DFT results

Cu (space group Fm-3m), Ru-P pair (Ru on Cu's site and P on Cu's site), 108-site supercell, 2.33 Å apart, on lattice sites 2.53 Å apart, sharing 4 host neighbours
functional: r2SCAN
V$_{rel}$(pair) − ΣV_rel(isolated defects): -0.1 Å^3
largest shift in position of any host atom: 0.10 Å
q$_{Bader}$(Ru): -0.21 e
shortest Ru-Cu interatomic distance: 2.56 Å
Ru off-site displacement: 0.13 Å
q$_{Bader}$(P): -0.46 e